DFT results

Compound  Symmetry  Case  Functional  Result
β″-MgAl3  -  (111) slab  r2SCAN  workfunction 3.90 eV
B2 CoAl  Pm-3m  (111) slab  r2SCAN  surface energy σ 2.61 J/m^2
Ag12RhWO8(PO4)2  F23  -  r2SCAN  volume per atom 14.2 A^3/atom
CdBe4Te5  I-4  (130) slab  r2SCAN+rVV10  surface energy σ 0.61 J/m^2
BiCu2O4  I41/a  -  PBEsol  ΔHf -0.86 eV per atom
kappa-Hf9Re4B  -  O interstitial (O_i)  r2SCAN  single-atom oxygen binding energy in the host 5.96 eV; change in cell volume induced by one extra oxygen atom 0.4 Å^3; ΔM_tot of the cell on adding one O atom 0.00 μ_B
TiRhAs  Pnma  compare: structure  LDA  calculated Kohn–Sham gap in the local-density approximation (LDA) 0.00 eV
Ca11As4Se5  P-1  -  r2SCAN  calculated E_gap 0.69 eV
LiZnSiO3(OH)  P21  -  r2SCAN+D4  shear modulus G 29 GPa; elastic modulus (E) 80 GPa
cubic Ca2Si  -  -  DD-RSH-CAM  calculated lowest direct band-to-band transition energy minus band gap in DD-RSH-CAM 0.04 eV
CsNaTh5Sb6  R3m  -  HSE06  calculated E_gap 0.00 eV
TiSi  Cmcm  -  r2SCAN  net magnetization 0.00 μB per atom